First-principles data

cubic perovskite SrSiO3, Ir-for-Si substitution, 1 out of 8 by mBEEF => net μ_spin per cell 0.998 Bohr magnetons
cubic SnO2 (Pa-3), Ir-for-Sn substitution, 1 out of 8 by DD-r²SCANH => net μ_spin per cell 1.001 Bohr magnetons
Al3Ga4N5P2 (Cm), Hg-for-Ga substitution (site 3 of 4), 1 out of 8 by r²SCAN+D3(BJ) (remark: doubtful) => net μ_spin per cell 0.375 Bohr magnetons, largest local spin magnetic moment μ_spin 0.060 Bohr magnetons
WZnO4 (P2/c), Sb-for-Zn substitution, 1 out of 4 by r2SCAN => net μ_spin per cell 1 Bohr magnetons, largest local spin magnetic moment μ_spin 0.172 Bohr magnetons
ScIn2CrO6 (R3), Sn substituting for Cr, 1 in 4 by r²SCAN+rVV10 (remark: doubtful: the moment doesn't fit the electron count, so bands are partly filled on this k-mesh) => net μ_spin per cell 9.037 Bohr magnetons, largest local spin magnetic moment μ_spin 2.582 Bohr magnetons
RhHgF6 (R-3), Sb-for-Hg substitution, 1 out of 4 by HLE16 => net μ_spin per cell 2.998 Bohr magnetons, largest local spin magnetic moment μ_spin 0.688 Bohr magnetons
kesterite Cu2ZnGeS4 (I-4), Rh substituting for Cu (site 1 of 2), 1 in 10 by r2SCAN => net μ_spin per cell 2 Bohr magnetons, largest local spin magnetic moment μ_spin 1.158 Bohr magnetons
Ba3NiO4 (R-3c), K substituting for Ba, 1 in 12 by r²SCAN+rVV10 => net μ_spin per cell 9 Bohr magnetons, largest local spin magnetic moment μ_spin 1.525 Bohr magnetons
Al5GaN5P (Cm), neutral Al vacancy defect (site 2 of 5), supercell of 36 atoms by PBEsol+D3 => net μ_spin per cell 1 Bohr magnetons, largest local spin magnetic moment μ_spin 0.260 Bohr magnetons
K2B2S7 (P-1), Sr substituting for K, 1 in 8 by BLYP+D3(BJ) => net μ_spin per cell 1 Bohr magnetons, largest local spin magnetic moment μ_spin 0.424 Bohr magnetons
ilmenite TiNiO3 (R-3), Y-for-Ti substitution, 1 out of 8 by r²SCAN+rVV10 (remark: not the ground state) => net μ_spin per cell 15 Bohr magnetons, largest local spin magnetic moment μ_spin 1.641 Bohr magnetons
Mg2AsN3 (Cmc2_1), Se-for-N substitution (next to 1 As), 1 out of 24 by vdW-DF-cx => net μ_spin per cell 1 Bohr magnetons, largest local spin magnetic moment μ_spin 0.314 Bohr magnetons